Computed values

[anisotropic Eliashberg theory in r²SCAN] MAX-phase V₂GaC: superconducting temperature by anisotropic Eliashberg theory in r2SCAN, with any correction for spin-orbit coupling = 0.1 K
[anisotropic Eliashberg theory in r²SCAN] Ti₅ON₄ [Immm, No. 71]: superconducting temperature by anisotropic Eliashberg theory in r2SCAN, with any correction for spin-orbit coupling = 24.1 K
[anisotropic Eliashberg theory in r²SCAN] Zr3GeO [Cmcm]: superconducting temperature by anisotropic Eliashberg theory in r2SCAN, with any correction for spin-orbit coupling = 0.2 K
[anisotropic Eliashberg theory in r²SCAN] TiNb₅C₅ [C2/m, No. 12]: superconducting temperature by anisotropic Eliashberg theory in r2SCAN, with any correction for spin-orbit coupling = 2.1 K
[anisotropic Eliashberg theory in r²SCAN] ZrNb₂C₃ [P-3m1, No. 164], spin-orbit: if heavy: superconducting temperature by anisotropic Eliashberg theory in r2SCAN, with any correction for spin-orbit coupling = 8.1 K
[anisotropic Eliashberg theory in r²SCAN] Sc₄Se₃S [R-3m, No. 166], spin-orbit: if heavy: superconducting temperature by anisotropic Eliashberg theory in r2SCAN, with any correction for spin-orbit coupling = 3.4 K
[anisotropic Eliashberg theory in r²SCAN] Sc₂RuIn [Fm-3m, No. 225], spin-orbit: if heavy: superconducting temperature by anisotropic Eliashberg theory in r2SCAN, with any correction for spin-orbit coupling = 0.0 K
[anisotropic Eliashberg theory in r²SCAN] Y₅In₂O₂ [Imma, No. 74]: superconducting temperature by anisotropic Eliashberg theory in r2SCAN, with any correction for spin-orbit coupling = 0.0 K
[anisotropic Eliashberg theory in r²SCAN] alpha-MoSi₂ [I4/mmm, No. 139]: superconducting temperature by anisotropic Eliashberg theory in r2SCAN, with any correction for spin-orbit coupling = 0.0 K
[anisotropic Eliashberg theory in r²SCAN] ScZrRu₂ [Fm-3m, No. 225]: superconducting temperature by anisotropic Eliashberg theory in r2SCAN, with any correction for spin-orbit coupling = 0.0 K
[anisotropic Eliashberg theory in r²SCAN] Sc₅S₆ [C2/m, No. 12]: superconducting temperature by anisotropic Eliashberg theory in r2SCAN, with any correction for spin-orbit coupling = 0.3 K
[anisotropic Eliashberg theory in r²SCAN] Ti₆C₃O₂ [C2/m, No. 12]: superconducting temperature by anisotropic Eliashberg theory in r2SCAN, with any correction for spin-orbit coupling = 0.0 K
[anisotropic Eliashberg theory in r²SCAN] Ti₃VC₄ [Cmmm, No. 65]: superconducting temperature by anisotropic Eliashberg theory in r2SCAN, with any correction for spin-orbit coupling = 3.4 K
[anisotropic Eliashberg theory in r²SCAN] Sc₂NiGaGe₅ [Amm2, No. 38]: superconducting temperature by anisotropic Eliashberg theory in r2SCAN, with any correction for spin-orbit coupling = 1.1 K
[anisotropic Eliashberg theory in r²SCAN] Sc₂RuSi₂ [C2/m, No. 12]: superconducting temperature by anisotropic Eliashberg theory in r2SCAN, with any correction for spin-orbit coupling = 0.7 K
[anisotropic Eliashberg theory in r²SCAN] SrPd₂Zn₃ [P6/mmm, No. 191]: superconducting temperature by anisotropic Eliashberg theory in r2SCAN, with any correction for spin-orbit coupling = 0.3 K